formula; case; theory; remark; result
clean Cu(111) surface; "reaction Hf(NMe2)4 → C8H23HfN4* + H* (by C-H scission; Hf(NMe2)4 = tetrakis(dimethylamido)hafnium) at a full inhibitor layer of butanoic acid (bound by nPrCOOH → C4H7O2* + ½ H2; 6.1 per nm²), cell footprint 1.48 nm², gas pressure set to 10 Pa"; transition-state theory on rev-vdW-DF2//r2SCAN+rVV10; "not checked against measurements; a surface atom is drawn up, over an unknown barrier; from a constrained structure, not a true saddle; the final products' energy is unknown; with estimated vibrations"; "log10 of the net turnover frequency in s⁻¹ at 150 °C, neglecting competing reactions -44.8; log10 of the net turnover frequency in s⁻¹ at 250 °C, neglecting competing reactions -37.3; log10 of the net turnover frequency in s⁻¹ at 350 °C, neglecting competing reactions -32.2"
a-HfO2 with a surface OH coverage of 6.7 per nm²; "HfCl4 adsorbed on a full inhibitor layer of benzoic acid (bound by PhCOOH + OH* → C7H5O2* + H2O; 5.0 per nm²), less one molecule per cell,, cell footprint 1.19 nm², gas pressure set to 10 Pa"; transition-state theory on optB88-vdW//r2SCAN+rVV10; "not checked against measurements; one patch of a glass that a learned potential made; with estimated vibrations"; log10 of the equilibrium site occupancy (fraction of sites) by the intact molecule at 250 °C, neglecting reactions -6.9